DFT results

Formula	Symmetry	System	Method	Remark	max. stable charge state q [e]	Lowest stable defect charge state [e]
ZnInGaO4	R3m	Gd on Zn's site	r²SCAN with HSE06 band edges	a further charge may be stable; this method missed its lab check	1	0.00